Calculations on monoclinic NiCuAg₃ intermetallic (Cm) with DFT-LDA (remark: doubtful: it includes the strain energy of another functional's geometry) yield a ΔH_mix relative to NiCu₄ (I4/m) and NiAg₄ (I4/m) of 51.86 meV per atom.
With RPA@r2SCAN, we obtain for NiCu2Ag2 (Cm) a ΔH_mix relative to NiCu₄ (I4/m) and NiAg₄ (I4/m) of 58.59 meV per atom.